Computed values

| compound | space group | system | method | remark | result | measured |
|---|---|---|---|---|---|---|
| Pb2ZrSnO6 | R3m | - | PBEsol | - | formation energy -2.05 eV per atom | - |
| SnGe<sub>3</sub>O<sub>8</sub> | Cmmm | under uniaxial strain of -4.5% in the [001] direction, other dimensions fixed | PET-MAD-S 1.6 (machine-learned potential) | - | energy relative to the unstrained cell 36.81 meV/atom; uniaxial stress, positive in tension -27.71 GPa | - |
| orthorhombic BaTiO<sub>3</sub> | - | ε<sub>biax</sub> = +1.2% in the (001) plane | PBEsol | - | mean electron effective mass 0.76 electron masses | BaTiO3 (P4mm): electron mass 6.5 m_e (n-type) |
| KLaZr<sub>2</sub>O<sub>6</sub> | Pmm2 | - | PBE | doubtful: it includes the strain energy of another functional's geometry | formation energy -3.19 eV per atom | - |
| Mo₃ReS₈ | P-6m2, hexagonal | +0.8% biaxial strain in the (0001) plane | PBE+D3(BJ) | - | calculated band gap 0.00 eV | - |
| ScGa<sub>2</sub>AlN<sub>4</sub> | Pm | under uniaxial strain of +2% in the [010] direction, other dimensions fixed | PBE | - | mean electron effective mass 0.26 electron masses | - |
| ScInGa2O6 | Cm | - | MACE-MPA-0 (machine-learned potential) | - | lowest optical phonon at the zone centre (negative if imaginary) 80.26 cm⁻¹ | - |
| Y<sub>2</sub>PtZn | P4/mmm | ε<sub>biax</sub> = +1% in the (001) plane | PBE | - | volume 22.4 Å³ per atom | - |